First-principles data

an O vacancy with added N near the interface of amorphous SiO2 on amorphous InGaZnO4, 2.2 Å into the amorphous InGaZnO4 from interface 1 / DFT-r2SCAN (remark: one site in one model; shallow levels aren't counted; a nearby site is lower; a lower state of another sort isn't counted; includes a wider rearrangement of the stack) / q(EF = E_VBM), a-InGaZnO4: 4 e / stable charge state at the CBM of amorphous InGaZnO4: -1 e
O vacancy with 2 N in place of 2 O beside it near the interface of amorphous Al2O3 on amorphous InGaZnO4, 0.6 Å into the amorphous Al2O3 from interface 1 / HISS (remark: one site in one model; shallow levels aren't counted; a nearby site is lower; a lower state of another sort isn't counted; the defect moves or rebonds away from this site; includes a wider rearrangement of the stack) / q(EF = E_VBM), a-InGaZnO4: 4 e / stable charge state at the CBM of amorphous InGaZnO4: 0.00 e
O-vacancy defect near the interface of an amorphous HfO2 film on amorphous InGaZnO4, 1.4 Å into the amorphous InGaZnO4 from interface 1, at a site bonded to 1 Ga + 2 Zn / TASK (remark: one site in one model; shallow levels aren't counted; includes a wider rearrangement of the stack; the carrier is trapped on other atoms nearby; a lower structure may be missing) / q(EF = E_VBM), a-InGaZnO4: 2 e / stable charge state at the CBM of amorphous InGaZnO4: 0.00 e